Calculated properties

With LAK on r2SCAN geometries, we obtain for an In atom (with a share of the trapped electrons; neighbours O at 2.09, 2.17, 2.17 and 2.17 Å; nearest metal In at 2.87 Å; 2.67 Å from the defect) at interstitial H (charge -1; as a hydroxyl; nearest metals Zn at 2.5 Å, Zn at 2.6 Å, In at 2.7 Å, In at 2.7 Å and In at 2.8 Å) in amorphous indium-zinc oxide (5:1 In:Zn) (remark: such values missed their lab check, which had only other elements; a learned potential made the glass; it may ionize in a larger cell; metals trap two of the electrons, and in HSE06 such forms are almost never as stable as charge +1) a quadrupole coupling C_Q of ¹¹⁵In of 129 MHz and a field-gradient asymmetry η of 0.89. With DFT-r2SCAN, we obtain for an In atom (bonded to 6 O; 2.50 Å from the defect) at an O vacancy holding two H (charge +2; as one H on metal and a hydroxyl; the missing O was bonded to 4 In; nearest metals In at 2.1 Å, In at 2.2 Å, In at 2.5 Å, In at 2.6 Å and Ga at 3.6 Å) in amorphous In-Ga oxide (In:Ga = 2:1) (remark: such values missed their lab check, which had only other elements; a learned potential made the glass) a quadrupole coupling C_Q of ¹¹⁵In of -270 MHz and a field-gradient asymmetry η of 0.55.